Simulation summary

Compound & Space group & Method & Bulk modulus [GPa] \\
\hline
Ca24Co5AlO36 & P-3 & r2SCAN+U & 123 \\
orthorhombic titanium phosphide Ti$_3$P & Cmcm & r2SCAN & 148 \\